N-for-O substitution with extra H near the interface of a-SiO₂ capping a-InGaZnO₄ (model 2), 1.8 Å into the amorphous SiO2 from interface 1 by HSE06 (remark: one site in one model; a metastable level; the passivant doesn't stay bonded at the defect; includes a wider rearrangement of the stack; an unsure charge correction; its depth differs with its charge; this method missed its lab check) => (+4/+3) charge transition level above the VBM of amorphous InGaZnO₄ 1.17 eV
interstitial O near the interface of amorphous Al2O3 on amorphous InGaZnO4, 2.3 Å into the amorphous Al2O3 from interface 1, bonded to 1 Al + 1 In + 1 O at charge +1, bonded to 2 Al + 1 In at charge -2 by r2SCAN (remark: one site in one model; a metastable level in HSE06; the glass itself may hold the carrier; includes a wider rearrangement of the stack; the defect moves or rebonds away from this site; not converged with the cell's size; its depth differs with its charge; the same calculation in HSE06 missed its lab check) => (-1/-2) charge transition level above the VBM of amorphous InGaZnO₄ 0.77 eV